Computed values

* AgCuBi2S2Te2 (C2, no. 5): r²SCAN hole effective mass (harmonic mean over directions) 0.641 m_0
* Be2Zn4S2TeSe3 (C2): r²SCAN+D3(BJ) hole effective mass (harmonic mean over directions) 0.359 m_0